Computed values

Within r²SCAN on r²SCAN+rVV10 geometries, a free-standing (112)-oriented anatase TiO<sub>2</sub> film (I41/amd, 6 cation layers thick) (HF uptake: 1 per 29 Å² per face) (remark: not checked against measurements; these methods wrongly put other TiO2 phases below rutile) is found to have an energy relative to the bulk rutile (P42/mnm) phase and free HF at 0 K of -11.8 meV per cation and an energy of the crystal that it was cut from relative to the bulk rutile (P42/mnm) phase of -42.5 meV per cation.